First-principles data

We ran GGA-PBE on TiWS3Se (P3m1) (+0.75% biaxial strain in the (0001) plane) (remark: doubtful) and found that its near-Fermi-level density of states (DOS, window half-width ≈ 0.2 eV) is 0.262 states/eV per atom. When Zn5S3Te2 (I4/mmm) is calculated with RPBE, the near-Fermi-level density of states (DOS, window half-width ≈ 0.2 eV) is 0.129 states/eV per atom. We ran r²SCAN on Pd4SiGe (P-6m2) and found that its near-Fermi-level density of states (DOS, window half-width ≈ 0.2 eV) is 0.435 states/eV per atom. When HfWNb2Si4 (Pmmm, orthorhombic) (at 20 GPa) is calculated with revPBE, the near-Fermi-level density of states (DOS, window half-width ≈ 0.2 eV) is 0.470 states/eV per atom.